Computed values

[a mean-field microkinetic model on rev-vdW-DF2 (worse than guessing on published processes)] thermal ALD of CoSi2 on Co/Si-terminated CoSi2(110) from Co2(CO)8, then SiH4, doses: 10 Pa for 2 s then 100 Pa for 10 s, with 5 s purges (remark: this model missed its lab check; growth from the precursor alone may be false; the model has no sink for the precursor's carbon, so any that stays limits growth; self-limited growth, with solid C favoured; the amount may depend on the film's assumed reach): net Co growth per cycle at 100 °C = 28 atoms/nm², net Si growth per cycle at 100 °C = 56 atoms/nm²